Calculated properties

At the MACE-MPA-0+D3(BJ) (machine-learned potential) level, the neutral V_As defect in CuAu-type InGaAs2 (32-atom cell, from the pure elements) shows a formation enthalpy of 1.96 eV. At the LDA level, the neutral H_i defect in lead titanate in #99 (30-atom cell, from the pure elements) shows a formation enthalpy of 0.91 eV. At the PBEsol level, the neutral V_As defect (site 4 of 4) in Ga5AlAs6 in #146 (24-atom cell, from the pure elements) (remark: doubtful) shows a formation enthalpy of 3.19 eV. At the LDA level, the neutral V_Se defect (site 1 of 4) in WMo3Se8 in #187 (36-atom cell, from the pure elements) (remark: doubtful: it includes the strain energy of another functional's geometry) shows a formation enthalpy of 3.22 eV. At the RPBE level, the neutral V_Cr defect in C40 chromium disilicide in #180 (27-atom cell, Si-rich) (remark: doubtful: it includes the strain energy of another functional's geometry) shows a formation enthalpy of 1.69 eV. At the MACE-MPA-0+D3(BJ) (machine-learned potential) level, a neutral Ga vacancy (site 3 of 3) in Ga3Al3As5Sb in P3m1 (36-atom cell, from the pure elements) shows a formation enthalpy of 3.18 eV. According to PET-OMat-S (machine-learned potential), the neutral V_Zn defect (next to 1 S and 3 Se) in Zn3SSeTe in #156 (36-atom cell, from the pure elements) has a formation enthalpy of 2.75 eV. At the PBE level, a neutral C vacancy (4-fold site) in MoSiC2 in R3m (28-atom cell, from the pure elements) shows a formation enthalpy of 0.02 eV. At the PBE level, the neutral V_As defect in CaBe2As2 in #164 (45-atom cell, from the pure elements) shows a formation enthalpy of 3.64 eV. According to PET-OMAD-S (machine-learned potential), a neutral Si-on-Ge antisite in Si2GeSn in P3m1 (36-atom cell, from the pure elements) has a formation enthalpy of 0.11 eV. At the rSCAN level, a neutral Si vacancy (next to 1 Co, 3 Ni and 6 Si) in TiCoNiSi6 in P3m1 (36-atom cell, from the pure elements) (remark: doubtful: it includes the strain energy of another functional's geometry) shows a formation enthalpy of 1.86 eV. According to rSCAN, the neutral Zr_Sc defect (site 3 of 5) in ScZr in #156 (40-atom cell, Sc-rich) (remark: doubtful: it includes the strain energy of another functional's geometry) has a formation enthalpy of -0.10 eV. According to SevenNet-l3i5 (machine-learned potential), the neutral Te_i defect in MoTaTe4 in #187 (24-atom cell, from the pure elements) (remark: doubtful: it includes the strain energy of another functional's geometry) has a formation enthalpy of 2.27 eV. According to PBEsol, a neutral O vacancy in RuO2 in P42/mnm (24-atom cell, Ru-rich) has a formation enthalpy of 2.24 eV. According to PBEsol, the neutral Ta_Li defect (site 2 of 3) in Li5TaO5 in #12 (33-atom cell, from the pure elements) has a formation enthalpy of 4.13 eV. According to PBEsol, the neutral In_i defect in indium nitride in #216 (32-atom cell, In-rich) has a formation enthalpy of 6.12 eV. At the SevenNet-0 (machine-learned potential) level, the neutral Al_Ga defect in GaAl3O6 in #146 (40-atom cell, from the pure elements) shows a formation enthalpy of -2.95 eV. According to PBE+D3(BJ), the neutral Te_Sb defect (site 2 of 5) in BiSb5Se3Te6 in #1 (30-atom cell, from the pure elements) has a formation enthalpy of 0.90 eV. According to rev-vdW-DF2, the neutral V_Pt defect in CdI2-type platinum diselenide (27-atom cell, Pt-rich) (remark: doubtful: it includes the strain energy of another functional's geometry) has a formation enthalpy of 1.95 eV. According to r2SCAN, the neutral V_C defect (next to 1 Nb, 1 Ta and 4 Ti) in TiTaNbC3 in #107 (30-atom cell, from the pure elements) has a formation enthalpy of 0.92 eV. At the rev-vdW-DF2 level, a neutral C interstitial in TaGe2 in P3212 (27-atom cell, Ta-rich) (remark: doubtful: it includes the strain energy of another functional's geometry) shows a formation enthalpy of 3.58 eV. According to PET-OMat-S (machine-learned potential), the neutral Ge_Si defect (site 1 of 7) in Ge5Si7 in #156 (36-atom cell, Ge-rich) has a formation enthalpy of 0.04 eV. According to PBE, the neutral V_Co defect in Co3NiSi8 in #221 (24-atom cell, from the pure elements) (remark: doubtful: it includes the strain energy of another functional's geometry) has a formation enthalpy of 2.41 eV. According to MACE-MPA-0 (machine-learned potential), a neutral Ga vacancy (site 2 of 5) in Ga5AlN6 in Cm (36-atom cell, from the pure elements) has a formation enthalpy of 6.07 eV.